Computed values

Within HSE06, an N dangling bond (backed by three Ga) with O in place of the N near the interface of Al2SiO5 on GaN(0001) (1.3 Å into the GaN from interface 2, the N face, (000-1), of GaN against Al2SiO5) (remark: one site in one model; shallow levels aren't counted) is found to have a stable charge state across the GaN band gap of 0.00 e.

Within HISS, C on N's site near the interface of Si3N4 on the polar faces of GaN (6.0 Å into the GaN from interface 2, the N face, (000-1), of GaN against Si3N4) (remark: one site in one model; shallow levels aren't counted) is found to have a stable charge state across the GaN band gap of -1 e.